We ran DFT-HSE06 on wurtzite GaN with Zn on 25% of the cation sites and Sn on 25% of the cation sites (stress-free, one quasi-random Ga24Zn12Sn12N48 cell) (remark: not checked against measurements) and found that its lattice constant a is 3.285 Å and its lattice constant c is 5.320 Å.
When Ga on C's site in C [Fd-3m] (charge 0, spin 1/2, about C3v symmetry, nucleus: C with 4 C at 1.53 to 1.55 Å, 2.34 Å from the atom with the most spin, mean of 3 alike) is calculated with DD-PBE0 on HSE06 geometries, the isotropic ¹³C hyperfine coupling a is 18.8 MHz, the axial ¹³C hyperfine coupling b (A∥ = a + 2b) is 5.78 MHz and the net spin on the atom (in its Voronoi cell) is 0.040 electrons.